With r2SCAN meta-GGA, we obtain for La2ZnBi4 (P-4m2) a ρ of 9.03 g cm⁻³, a signed distance to the hull of all other phases (positive above) of -6 meV atom⁻¹, an E_coh per atom of 3.40 eV atom⁻¹ and an electronic DOS g(E_F) of 0.31 per eV per atom.
Calculations on Sc4V23FeGe24 (C2) with r2SCAN meta-GGA yield a ρ of 6.70 g cm⁻³, a signed distance to the hull of all other phases (positive above) of 8 meV atom⁻¹, an E_coh per atom of 4.71 eV atom⁻¹ and an electronic DOS g(E_F) of 0.26 per eV per atom.
With r2SCAN meta-GGA, we obtain for La2MoN3 (C2/m) a ρ of 7.22 g cm⁻³, an E_coh per atom of 5.91 eV atom⁻¹ and an electronic DOS g(E_F) of 0.372 per eV per atom.
Calculations on Nb8Rh (I4/mmm) with r2SCAN meta-GGA yield a ρ of 8.95 g cm⁻³, a signed distance to the hull of all other phases (positive above) of -8 meV atom⁻¹, an E_coh per atom of 6.48 eV atom⁻¹ and an electronic DOS g(E_F) of 0.78 per eV per atom.
With r2SCAN meta-GGA, we obtain for Ti3ZnB4 (Pmmm) a ρ of 5.17 g cm⁻³, a signed distance to the hull of all other phases (positive above) of 14 meV atom⁻¹, an E_coh per atom of 5.91 eV atom⁻¹ and an electronic DOS g(E_F) of 0.18 per eV per atom.
As measured, Er2CdS4 (Fd-3m) has a density of 5.41 g/cm³ (spinel, experimental). With r2SCAN+rVV10, we obtain for Er2CdS4 (Fd-3m) a ρ of 5.58 g cm⁻³ and a signed distance to the hull of all other phases (positive above) of -13 meV atom⁻¹.
With rev-vdW-DF2, we obtain for LaBiOSe2 (P4/nmm) a ρ of 6.90 g cm⁻³ and a signed distance to the hull of all other phases (positive above) of 8 meV atom⁻¹.
Calculations on perovskite calcium metaplumbate with r2SCAN meta-GGA yield a ρ of 7.17 g cm⁻³, a signed distance to the hull of all other phases (positive above) of 17 meV atom⁻¹ and an E_coh per atom of 4.63 eV atom⁻¹.
Calculations on WGa31Sb8As24 (Cm) with r2SCAN+rVV10 yield a ρ of 5.53 g cm⁻³ and an E_coh per atom of 3.39 eV atom⁻¹.
Calculations on NiPdTe (P21/m) (no spin) with r2SCAN meta-GGA yield a ρ of 9.71 g cm⁻³, an E_coh per atom of 3.84 eV atom⁻¹ and an electronic DOS g(E_F) of 0.702 per eV per atom.
With r2SCAN meta-GGA, we obtain for Ce7Ga (Fm-3m) a ρ of 8.76 g cm⁻³, a signed distance to the hull of all other phases (positive above) of 47 meV atom⁻¹, an E_coh per atom of 3.95 eV atom⁻¹ and an electronic DOS g(E_F) of 2.12 per eV per atom.
With r2SCAN meta-GGA, we obtain for Mn5Ge (P21/m) a ρ of 6.69 g cm⁻³, a signed distance to the hull of all other phases (positive above) of 43 meV atom⁻¹, an E_coh per atom of 3.40 eV atom⁻¹ and an electronic DOS g(E_F) of 0.66 per eV per atom.
With r2SCAN meta-GGA, we obtain for K3Ho(PO4)2 (P21/m) a ρ of 4.07 g cm⁻³ and a signed distance to the hull of all other phases (positive above) of -40 meV atom⁻¹.
Calculations on Pb3Ti2O7 (I4/mmm) with r2SCAN meta-GGA yield a ρ of 8.63 g cm⁻³, a signed distance to the hull of all other phases (positive above) of 67 meV atom⁻¹ and an E_coh per atom of 5.40 eV atom⁻¹.
With r2SCAN meta-GGA, we obtain for Sc3TeS (P21/m) a ρ of 4.61 g cm⁻³, a signed distance to the hull of all other phases (positive above) of 95 meV atom⁻¹, an E_coh per atom of 4.76 eV atom⁻¹ and an electronic DOS g(E_F) of 0.66 per eV per atom.
Calculations on CrUSe4 (P21/m) with r2SCAN+rVV10 yield a ρ of 6.83 g cm⁻³, a signed distance to the hull of all other phases (positive above) of 104 meV atom⁻¹, an E_coh per atom of 4.46 eV atom⁻¹ and an electronic DOS g(E_F) of 0.40 per eV per atom.